Computed values

formula; symmetry; functional; result
Mo2Gd5O12; P1; r²SCAN+U; "n-type DOS effective mass 5.2 m0; conduction band effective density of states Nc at room temperature 3e+20 cm^-3; energy distance to the next-lowest conduction band with the same spin orientation 0.05 eV; separation between Ec↑ and Ec↓ 0.00 eV; effective hole mass 19 m0; valence-band density-of-states effective mass 7.7 m0"
GaInCu2S4; I-4; r²SCAN; "n-type DOS effective mass 0.14 m0; conduction band effective density of states Nc at room temperature 1.4e+18 cm^-3; energy separation between the two lowest conduction bands 1.51 eV; effective hole mass 1.1 m0; valence-band density-of-states effective mass 1.7 m0; Nv at room temperature 5.6e+19 cm^-3"
Bi2EuCa3O; I4mm; r²SCAN+rVV10; "n-type DOS effective mass 0.24 m0; conduction band effective density of states Nc at room temperature 3e+18 cm^-3; energy distance to the next-lowest conduction band with the same spin orientation 0.70 eV; effective hole mass 13 m0; valence-band density-of-states effective mass 11 m0; Nv at room temperature 9.3e+20 cm^-3"
NbYON2; Pmc21; r²SCAN; "n-type DOS effective mass 3.0 m0; conduction band effective density of states Nc at room temperature 1.3e+20 cm^-3; energy separation between the two lowest conduction bands 0.41 eV; effective hole mass 1.2 m0; valence-band density-of-states effective mass 2.4 m0; Nv at room temperature 9.6e+19 cm^-3"
U2ScBa3O9; Cm; r²SCAN+U; "n-type DOS effective mass 5.3 m0; conduction band effective density of states Nc at room temperature 3e+20 cm^-3; energy distance to the next-lowest conduction band with the same spin orientation 0.02 eV; separation between Ec↑ and Ec↓ 0.21 eV; effective hole mass 32 m0; valence-band density-of-states effective mass 13 m0"
Be2CeKH8; R-3m; r²SCAN; "n-type DOS effective mass 38 m0; conduction band effective density of states Nc at room temperature 5.8e+21 cm^-3; energy distance to the next-lowest conduction band with the same spin orientation 0.00 eV; effective hole mass 11 m0; valence-band density-of-states effective mass 9.0 m0; Nv at room temperature 6.7e+20 cm^-3"
CoHgBr4; P-42c; r²SCAN+U+rVV10; "n-type DOS effective mass 0.19 m0; conduction band effective density of states Nc at room temperature 2.1e+18 cm^-3; energy distance to the next-lowest conduction band with the same spin orientation 0.75 eV; separation between Ec↑ and Ec↓ 0.10 eV; effective hole mass 1.6 m0; valence-band density-of-states effective mass 1.1 m0"
RuCdRbBr6; C2; r²SCAN+rVV10; "n-type DOS effective mass 9.0 m0; conduction band effective density of states Nc at room temperature 6.8e+20 cm^-3; energy distance to the next-lowest conduction band with the same spin orientation 0.00 eV; separation between Ec↑ and Ec↓ 1.03 eV; effective hole mass 7.6 m0; valence-band density-of-states effective mass 5.9 m0"